Computed values

With HSE06, we obtain for Ca on Ga's site next to Mg on Ga's site in wurtzite GaN [P63mc] (charge -1, spin 1/2, about Cs symmetry, nucleus: Ca with 4 N at 2.21 to 2.26 Å, part of the defect, 2.23 Å from the atom with the most spin) (remark: the isotropic part lacks core polarization) a smallest-magnitude principal value of the ⁴³Ca hyperfine tensor of -15.2 MHz, an intermediate-magnitude principal value of the ⁴³Ca hyperfine tensor of -15.3 MHz and a largest-magnitude principal value of the ⁴³Ca hyperfine tensor of -37.4 MHz. Calculations on Ca on Al's site next to Mg on Al's site in wurtzite AlN [P63mc] (charge -1, spin 1/2, about Cs symmetry, nucleus: Ca with 5 N at 2.18 to 2.89 Å, part of the defect, 2.19 Å from the atom with the most spin) with HSE06 (remark: the isotropic part lacks core polarization) yield a smallest-magnitude principal value of the ⁴³Ca hyperfine tensor of -12.4 MHz, an intermediate-magnitude principal value of the ⁴³Ca hyperfine tensor of -12.6 MHz and a largest-magnitude principal value of the ⁴³Ca hyperfine tensor of -37.8 MHz. Calculations on a complex of substitutional Ge on the Y site and substitutional Ca on the Y site in cubic O₃Y₂ (charge +1, spin 1/2, on the Y site with 6 O at a mean 2.28 Å and the Y site with 6 O at a mean 2.28 Å, about C1 symmetry, nucleus: Ca with 6 O at 2.32 to 2.60 Å, part of the defect, 2.38 Å from the atom with the most spin) with HSE06 (remark: the isotropic part lacks core polarization) yield a smallest-magnitude principal value of the ⁴³Ca hyperfine tensor of 2.47 MHz, an intermediate-magnitude principal value of the ⁴³Ca hyperfine tensor of 2.80 MHz and a largest-magnitude principal value of the ⁴³Ca hyperfine tensor of 2.84 MHz.